DFT results

TaRuO4 (space group I41md) | r²SCAN | cell volume per atom 11.2 Å3/atom
TiHfBa2O6 (space group Fm-3m) | r²SCANh | cell volume per atom 13.5 Å3/atom